Cu₂Se₂Sr in I4/mmm | HSE06 | calculated bandgap: 1.83 eV
CTGS (Ca₃Ga₃O₁₄Si₂Ta) | GW (G0W0@r²SCAN) | calculated bandgap: 6.83 eV
CFN₂Y in Cmcm | HSE06 | calculated bandgap: 4.08 eV
F₄NdRb in Pnma | r2SCAN (remark: 4f levels left out) | calculated bandgap: 7.82 eV
Cl₈Fe₂LiRb in C2/m | r²SCAN+U+rVV10 | calculated bandgap: 2.64 eV
CaO₄Te in I4₁/a | HSE06 | calculated bandgap: 4.14 eV
C₄H₁₃Na₅O₁₆P₂ in C2/c | HSE06 | calculated bandgap: 6.94 eV
CaFeTa2N4 in Cmcm | r2SCAN | calculated bandgap: 0.00 eV
Cl₈Ga₂LiTl in R-3 | HSE06 | calculated bandgap: 6.21 eV
BrNb₂Se₈ in I422 | HSE06 | calculated bandgap: 0.00 eV
C20H15N3O2 in P-1 | HSE06 | calculated bandgap: 3.26 eV
Cl₆NaScSn in P-31c | HSE06 | calculated bandgap: 3.54 eV
I₅Rb₃Tl₂ in C2/m | HSE06 | calculated bandgap: 3.81 eV
Ce₃N₆ThU₂ in C2/m | HSE06 | calculated bandgap: 0.00 eV
BaF₆MgSr in P-31c | r2SCAN | calculated bandgap: 7.17 eV
La12Co5Ga in C2/m | r2SCAN | calculated bandgap: 0.00 eV